{"formula": "InGaZnO4 quenched into the amorphous state at 3 K ps⁻¹", "case": "Ga atom (bonded to 4 O; 3.83 Å from the defect) at an O vacancy holding one H (charge -1; as H on metal; the missing O was bonded to 3 In; nearest metals In at 1.9 Å, In at 1.9 Å, In at 2.0 Å, Zn at 2.9 Å and Ga at 3.5 Å)", "xc": "r²SCAN", "remark": "not checked against measurements; a learned potential made the glass; metals trap two of the electrons, and in HSE06 such forms are almost never as stable as charge +1; includes a lasting rearrangement of the glass; without the cell's charged background, about 0.2 eV higher per unit of positive charge; with the core hole its sign may differ", "initial-state Ga 1s core-level binding energy shift relative to the Ga average in the defect-free film [eV]": -0.17, "initial-state Ga 1s core-level binding energy shift relative to the same atom in the defect-free structure [eV]": 0.02}